DFT results

A neutral vacant Pt site (Va(Pt)) in Hf2V3Pt in R-3m, #166 (24-atom cell, from the pure elements) was studied in r²SCAN+rVV10+SOC, where its E_form equals 5.96 eV. A neutral vacant Sn site (Va(Sn)) in LaAg4Sn in F-43m, #216 (24-atom cell, from the pure elements) was studied in DFT (PBEsol), where its E_form equals 0.75 eV. A neutral vacant Ta site (Va(Ta)) in TaNbSn in I4mm, #107 (27-atom cell, from the pure elements) was studied in HSE06 hybrid DFT (remark: doubtful: it includes the strain energy of another functional's geometry), where its E_form equals 2.21 eV. Within HSE06 hybrid DFT, a neutral vacant Ag site (Va(Ag)) (site 3 of 3) in Pt7Ag5 in C2/m, #12 (36-atom cell, Ag-rich) (remark: doubtful: it includes the strain energy of another functional's geometry) is found to have an E_form of 0.98 eV. Within r2SCAN meta-GGA, a neutral Al interstitial (Al(i)) in MnAl5 in P21/m, #11 (36-atom cell, Al-rich) (remark: doubtful: the cells may be in different spin or electronic states, so their differences needn't come from the stated change) is found to have an E_form of 1.33 eV. A neutral vacant Ta site (Va(Ta)) in HfTaAl4 in F-43m, #216 (24-atom cell, from the pure elements) was studied in r2SCAN meta-GGA, where its E_form equals 2.73 eV. Within OFR2, a neutral vacant Ag site (Va(Ag)) (14-fold site) in LaAg6Al2 in P4/mmm, #123 (36-atom cell, from the pure elements) (remark: doubtful: it includes the strain energy of another functional's geometry) is found to have an E_form of 1.01 eV. A neutral O interstitial in Ta13W3 in Amm2 (32-atom cell, Ta-rich) was studied in r²SCAN+D3(BJ)-ATM (remark: doubtful: it includes the strain energy of another functional's geometry), where its E_form equals -4.07 eV. Within HSE06 hybrid DFT, a neutral Li interstitial in MgVO2 in C2/m (32-atom cell, from the pure elements) (remark: doubtful: it includes the strain energy of another functional's geometry) is found to have an E_form of 5.64 eV. Within r2SCAN meta-GGA, a neutral Ti-on-Si antisite in TiNi2Si2 in I4/mmm (25-atom cell, from the pure elements) is found to have an E_form of 2.33 eV. Within r2SCAN meta-GGA, a neutral vacant Mg site (Va(Mg)) in MgLa2YO in P4/mmm, #123 (40-atom cell, from the pure elements) is found to have an E_form of 2.03 eV. Within PET-OMAD-S (machine-learned potential), a neutral Sb antisite on the Pt site (Sb(Pt)) (site 2 of 5) in SrPt5Sb in P-1, #2 (42-atom cell, from the pure elements) is found to have an E_form of 0.88 eV. Within HSE06 hybrid DFT, a neutral vacant H site (Va(H)) (site 3 of 3) in MnC6N6H8O2 in C2/m, #12 (46-atom cell, from the pure elements) (remark: doubtful: it includes the strain energy of another functional's geometry) is found to have an E_form of 2.12 eV. Within r²SCAN+rVV10, a neutral vacant B site (Va(B)) in Al3B2As5 in Cm, #8 (30-atom cell, from the pure elements) (remark: doubtful: it includes the strain energy of another functional's geometry) is found to have an E_form of 1.88 eV. Within DFT (PBEsol), a neutral Na interstitial in NaTi5Se8 in C2/m (28-atom cell, from the pure elements) is found to have an E_form of 0.03 eV. Within r2SCAN meta-GGA, a neutral W vacancy in WMnFe4 in F-43m (24-atom cell, from the pure elements) is found to have an E_form of 3.72 eV.